| Compound | Symmetry | System | Method | Remark | Result |
|---|---|---|---|---|---|
| theta-alumina | - | (Hf_Al + Ga_Al) complex, charge 0, spin 1/2, on the Al site with 4 O at a mean 1.77 Å and the Al site with 6 O at a mean 1.93 Å, about C1 symmetry, nucleus: Al with 6 O at 1.80 to 2.01 Å, 4.42 Å from the atom with the most spin | HSE06 | this charge is never the stable one; the isotropic part lacks core polarization | smallest-magnitude principal value of the ²⁷Al hyperfine tensor 31.1 MHz; aluminum-27 A-tensor principal value ranked second by magnitude 31.3 MHz; principal ²⁷Al hyperfine coupling of largest magnitude 36.6 MHz |
| transition state for anionic OH⁻ cleavage of the Ti-O bond in the TiO₂ model cluster Ti(OH)₃-OTi(OH)₃, in aqueous solution | - | 1 further explicit water, etchant at 1 mol/L, hydrolysis; at this point: Ti-O breaks | ωB97M-V/SMD//B3LYP-D4 | - | Wiberg bond index (WBI) for the Ti-O bond to the departing group 0.08; IAO charge on the central Ti atom 1.49 e; intrinsic atomic orbital (IAO) charge of the departing oxygen -0.84 e |
| Ga-Zn-O in the amorphous phase (Ga:Zn at. ratio 2:1) | - | O atom (bonded to 2 Ga and 1 Zn; to 1 Ga and 2 Zn without the defect; 3.42 Å from the defect) at interstitial H (charge +1; as a hydroxyl; nearest metals Ga at 2.3 Å, Ga at 2.6 Å, Ga at 2.7 Å, Ga at 3.1 Å and Ga at 3.3 Å) | r²SCAN | such values missed their lab check; a learned potential made the glass; includes a lasting rearrangement of the glass | ¹⁷O NMR quadrupolar coupling parameter C_Q 6.16 MHz; η_Q 0.42 |
| Si3N4 on the polar faces of GaN | - | Si atom (bonded to 1 O at 1.64 Å and 3 N at 1.75 to 1.80 Å; bonded to the added O; 1.0 Å into the amorphous Si3N4 from the interface at the N face (000-1) of GaN) at a Si dangling bond (backed by three N) with added OH (charge 0; 1.4 Å into the amorphous Si3N4 from the interface at the N face (000-1) of GaN) in a stack | PBEsol ΔSCF on HSE06 geometries | atoms' shifts narrowly missed their lab check; one small model of the interface; the frozen core made Si's shifts 12% too large in test molecules | E_B(Si 2p, with defect) − E_B(Si 2p, same atom without defect) 0.46 eV; Si 2p core-level shift in the initial-state approximation, with respect to the same atom in the absence of the defect 0.33 eV; final-state contribution to the Si 2p core-level shift relative to the same atom without the defect 0.13 eV |
| Ga diffusion in bulk Ru | - | - | r²SCAN | this method missed its lab check | energy of Ga in the substitutional position above its ground-state configuration there 0.00 eV; energy of substitutional Ga paired with an Ru-site vacancy, relative to the lowest-energy Ga state there 2.50 eV |
| oxygen vacancy close to the interface between amorphous SiO₂ and (2̄01) β-Ga₂O₃ | - | 0.9 Å into the β-Ga2O3 from interface 2, at a site bonded to 3 Ga, Fermi level at the VBM of β-Ga2O3, against O2 molecules | HSE06 | one site in one model; not converged with the cell's size; not checked against measurements | E_form(q = +2) -0.69 eV |
| diamond-cubic germanium | - | (C_Ge + C_Ge) complex, net spin 0 μB at charge -2 and 1 μB at charge -3, in a metastable form at charge -2 | r²SCAN | a lower electronic state was found; the pair isn't bound at some charges; such values missed their lab check | relaxation energy in charge state -2, from the equilibrium geometry of charge state -3 0.07 eV; Huang–Rhys S of the final charge state -2 after a vertical transition at the geometry of charge state -3 4.9; energy of the effective phonon mode at charge -2, 1D configuration coordinate for the -2/-3 transition 15 meV; relaxation energy in charge state -3, from the equilibrium geometry of charge state -2 0.10 eV; Huang–Rhys S of the final charge state -3 after a vertical transition at the geometry of charge state -2 5.8; energy of the effective phonon mode at charge -3, 1D configuration coordinate for the -2/-3 transition 17 meV |
| ZrSiO4 | I41/amd | Ru on Si's site | DD-RSH-CAM | - | ZPL energy for hole capture by the -1 charge state 4.43 eV; lattice reorganization energy λ (h⁺ capture, initial q = -1) 1.01 eV; average phonon energy for hole capture in charge state -1 88 meV; lower-bound estimate of the Huang–Rhys parameter S for hole trapping in charge state -1 11.6; crossing-point barrier for nonradiative multiphonon hole capture by the center in charge state -1 2.87 eV; emission maximum assuming radiative hole capture by a center of charge -1 3.41 eV |
| an O vacancy near the interface of amorphous La2O3 on amorphous SiO2 | - | 4.0 Å into the amorphous La2O3 from interface 2, at a site bonded to 4 La, Fermi level at the VBM of amorphous La2O3, against O2 molecules | r²SCAN | one site in one model; not converged with the cell's size; not checked against measurements | E_form(q = +1) 3.49 eV |
| amorphous In-Zn oxide (In:Zn = 1:3) | - | Zn atom (bonded to 5 O; 3.75 Å from the defect) at an O vacancy with one H 4.1 Å away (charge -1; as H on metal; the missing O was bonded to 1 In and 3 Zn; the metals nearest to the vacant site are In at 1.4 Å, Zn at 1.8 Å, Zn at 2.1 Å, Zn at 2.7 Å and Zn at 3.3 Å) | LAK on r²SCAN geometries | such values missed their lab check; a learned potential made the glass; it may ionize in a larger cell; metals trap two of the electrons, and in HSE06 such forms are almost never as stable as charge +1 | ⁶⁷Zn quadrupole coupling constant (C_Q) -12.3 MHz |
| bare (110) surface of rutile TiO₂ | - | S atom (in SH; bonded to H, and to Ti of the surface; accepting an H bond from O) of the adsorbed product of the step H2S → SH* + H* (H2S dissociates at a bond to H), coverage 0.87 per nm² | r²SCAN on r²SCAN+rVV10 geometries | the product may have lower forms | net Bader charge of the sulfur atom in the ground state -0.40 e; Q_Bader of S (final state, incl. core-hole charge) -0.27 e; Bader electrons gained by the adsorbate upon core-hole creation (overestimates the charge transfer) 0.42 |
| boron nitride (BN) | F4̄3m | (Hᵢ + Be_B) complex, charge 0, atom: N with 1 H at 1.02 Å and 3 B at 1.56 to 1.57 Å, 1.0 Å from the defect | PBEsol ΔSCF on r²SCAN geometries | such values missed their lab check | N 1s core-level shift relative to the perfect crystal 0.69 eV |
| single H adatom on the Mo(100) surface | - | - | transition-state theory on RPBE | the same calculation in r2SCAN+rVV10 missed its lab check on barriers; the search for paths was incomplete; a saddle lies slightly off the traced path; the prefactor is assumed, and may be tenfold off; only a scale, as the barrier is under 3 kT | hopping rate per path in the easiest direction at 250 °C 5.8e+11 s⁻¹; hopping rate per path in the easiest direction at 400 °C 1.4e+12 s⁻¹ |
| Si-site vacancy close to the SiO₂/Si₀.₅Ge₀.₅(001) interface with relaxed Si₀.₅Ge₀.₅ | - | 4.9 Å into the Si0.5Ge0.5 from interface 2, at a site bonded to 2 Ge + 2 Si | HSE06 | one site in one model; a metastable level; a nearby site is lower; a lower state of another sort isn't counted; this method missed its lab check; includes rebonding | defect transition level above the valence band of Si₀.₅Ge₀.₅ for charge 0 → -1, without lattice relaxation after the transition 0.81 eV; lattice relaxation energy following the vertical 0 → -1 transition 0.26 eV; defect transition level above the valence band of Si₀.₅Ge₀.₅ for charge -1 → 0, without lattice relaxation after the transition 0.21 eV; lattice relaxation energy following the vertical -1 → 0 transition 0.35 eV; ΔQ (0/-1) 8.7 amu^½ Å |
| Sr/Mo co-substituted Pca2₁ ZrO₂ (Sr on 6.25% of cation sites, Mo on 6.25% of cation sites) | - | stress-free, one quasi-random Zr28Sr2Mo2O64 cell, uniform polarization reversal with oxygen crossing the cation planes, through Pbcm | HSE06 on r²SCAN+rVV10 geometries | not checked against measurements | transition-state energy for polarization switching, relative to the initial polar state 138.9 meV per formula unit |
| interstitial O near the Si(001)/SiO₂ interface | - | 7.0 Å into the Si from interface 1, bonded to 2 Si at charge 0, Fermi level at the VBM of Si, against O2 molecules | HISS | one site in one model; not checked against measurements | E_form(q = 0) -2.95 eV |
| zinc-blende gallium arsenide | - | (V_As + Be_Ga) complex, charge +1, spin 1/2, about Cs symmetry, nucleus: Ga with 3 As at 2.40 to 2.41 Å, 4.22 Å from the atom with the most spin, mean of 2 alike | r²SCAN on HSE06 geometries | this charge is never the stable one | ∫(ρ↑ − ρ↓) dV over the atom's Voronoi cell 0.094 electrons |
| wurtzite aluminum nitride | P6₃mc | (Hf_Al + C_N) complex, in its lowest form at each charge | HSE06 | not checked against measurements | ΔE_form at ε_vol = -1.5% (hydrostatic), q = +1, E_F at VBM 219 meV; ΔE_form at ε_vol = +1.5% (hydrostatic), q = +1, E_F at VBM -211 meV; ΔE_form (-2% biaxial strain, (001) plane, q = +1, E_F at VBM) 482 meV; ΔE_form (+2% biaxial strain, (001) plane, q = +1, E_F at VBM) -479 meV; change in defect formation energy at -1% strain under uniaxial stress along [100] for charge state +1, most favorable orientation, Fermi level at the VBM 80 meV; change in defect formation energy at +1% strain under uniaxial stress along [100] for charge state +1, most favorable orientation, Fermi level at the VBM -84 meV |
| the reactant complex of the gas-phase abstraction Ir(MeCp)(chd) + F → Ir(cyclo[C(CH2)CHCHCHCH])(chd) + HF | - | doublet; chd: 1,3-cyclohexadiene | ωB97M-V//ωB97X-D3(BJ) | not checked against measurements | H − H(separated reactants) at 298 K -187.4 kJ/mol |
| SiH₃SiHSiH₃/CoSi₂(111) (Si-terminated) with 4.0 Cp/nm² preadsorbed | - | 1.49 nm² cell | RPBE//rev-vdW-DF2 | the same calculation in rev-vdW-DF2 missed its lab check on clean surfaces; a bond is so stretched that an adsorbate may be little more than its pieces; the layer rearranges into a higher form than its reference, and a lower one may exist; an adsorbed state may be short-lived; the layer has a lower arrangement that the search missed; the clean surface was searched harder than the layer; the clean surface's cell may differ in width | weakening of adsorption relative to the clean surface (positive if weaker) 2.25 eV |
| non-crystalline InGaZnO₄ | - | reaction In-O + HF → In-F + H-O of one molecule with one In-O bond, at one 2.2 Å bond picked for a low transition state, with the attacked In bonded to 5 O, and the leaving O to 2 Zn and 2 In at angles of 103°, 104° and 105° to the bond | r²SCAN+rVV10 | a learned potential made the glass; the molecule falls apart with no barrier | theoretical E_g(Γ) of the product cell 1.41 eV |
| the gas-phase oxidative addition IrH(PF3)3 + CH3CH2I → IrH(C2H5)I(PF3)3 | - | - | ωB97X-D3(BJ) | - | entropy of reaction at 298 K and 1 bar -207.5 J/(mol K); vibrational zero-point term in Δ_rH 9.7 kJ/mol |
| the reaction Cu(CH3CH(CH2)CH3)* → Cu* + CH3CH(CH2)CH3* on Al/Cu-terminated η2-CuAl(001) (axes b < c < a) | - | - | harmonic transition-state theory on optB88-vdW//rev-vdW-DF2 | the same calculation in rev-vdW-DF2 missed its lab check on barriers | log10 of the forward rate constant in s⁻¹ at 200 °C 5.7; log10 of the forward rate constant in s⁻¹ at 300 °C 6.9; log10 of the forward rate constant in s⁻¹ at 400 °C 7.7; log₁₀(k_−1/s⁻¹), reverse step, per site with θ = 1 for each reacting adsorbate, T = 300 °C 6.4 |
| wurtzite GaN | P63mc | S on N's site next to a vacancy of N, charge 0, Cs symmetry, local vibrational mode: the 3rd highest of 3, in a phonon gap | HSE06 at r²SCAN's lattice | its lab check passed, but had no case like this; the structure may be metastable in r2SCAN | ν_harm 352 1/cm |
| otherwise hydrogen-terminated Ge(001) 2x1 surface | - | reaction BCl3(g) → BCl2* + Cl* (dissociative adsorption; BCl2 goes to the Ge atom and Cl to the Sn atom) at neighbouring atoms of two dimers in one row (bare Ge and bare Sn), 2.56 nm² cell | r²SCAN+rVV10 | - | zero-point energy correction to the reaction energy from the separated reactants to the product 0.02 eV |
| In-Ga-O in the amorphous phase (In:Ga at. ratio 2:1) | - | Ga atom (bonded to 4 O; 3.91 Å from the defect) at interstitial H (charge -1; as H on metal; nearest metals In at 1.8 Å, In at 2.0 Å, In at 2.1 Å, Ga at 3.2 Å and In at 3.5 Å) | HSE06 on r²SCAN geometries | such values missed their lab check; a learned potential made the glass; usually not the lowest form at this charge | C_Q (e²qQ/h) of ⁷¹Ga 24.8 MHz |
| an O vacancy with added N near the interface of monoclinic HfO2(001) on amorphous SiO2 | - | 0.6 Å into the amorphous SiO2 from interface 1 | HSE06 | one site in one model; the defect moves or rebonds away from this site | total spin moment in charge state +1 0.00 μB; d_min of the N atom (bond to O, q = +1) 1.496 Å; partial charge of the nitrogen atom from intrinsic atomic orbitals, charge state +1 -0.61 e |
| alpha-quartz silica | P3₂21 | (Hᵢ + S_O) complex, net spin 0 μB at charge +1 and 1 μB at charge 0, in a metastable form at charge 0 | HSE06 | one charge is never the lowest (negative U); such values missed their lab check | relaxation energy in charge state +1, from the equilibrium geometry of charge state 0 4.39 eV |
| Rh(CH₂CHCH₂)(CO)₂* on Si-terminated RhSi(011) (MnP prototype, b < a < c) at a preadsorbed I coverage of 7.6 nm⁻² | - | 1.58 nm² cell | rev-vdW-DF2 | this method missed its lab check on clean surfaces; an adsorbed state may be short-lived; it binds differently on the clean surface | weakening of adsorption relative to the clean surface (positive if weaker) 2.24 eV |
| In-Ga-O in the amorphous phase (In:Ga at. ratio 1:5) | - | O atom (bonded to 3 Ga; 3.31 Å from the defect) at interstitial H (charge +1; as a hydroxyl; nearest metals Ga at 2.5 Å, Ga at 2.6 Å, In at 2.7 Å, Ga at 3.2 Å and Ga at 3.4 Å) | r²SCAN | such values missed their lab check; a learned potential made the glass; includes a lasting rearrangement of the glass | ¹⁷O NMR quadrupolar coupling parameter C_Q 6.58 MHz; η_Q 0.27 |
| AlH₂(C5H7O2) on the Al-terminated NiAl(100) surface | - | acac: acetylacetonate | detailed balance with unit sticking on RPBE//rev-vdW-DF2 | the same calculation in rev-vdW-DF2 missed its lab check on binding energies; a bond is so stretched that an adsorbate may be little more than its pieces | desorption rate constant at 200 °C, log10(k/s⁻¹) -1.0; desorption rate constant at 300 °C, log10(k/s⁻¹) 2.7; desorption rate constant at 400 °C, log10(k/s⁻¹) 5.2 |
| hafnium oxide (HfO₂) | Pca2₁ | (Sr_Hf + N_O) complex, charge 0, spin 1/2, on the O site with 3 Hf at a mean 2.10 Å, about C1 symmetry, nucleus: O with 3 Hf at 1.99 to 2.18 Å, 2.72 Å from the atom with the most spin | HSE06 | the electron may be partly the host's own | smallest-magnitude principal value of the ¹⁷O hyperfine tensor -2.95 MHz; principal component of A(¹⁷O) with the second-largest magnitude -3.06 MHz; ¹⁷O HFC principal value A_ii (greatest in magnitude) -12.5 MHz; core contribution to the ¹⁷O Fermi contact term 2.34 MHz |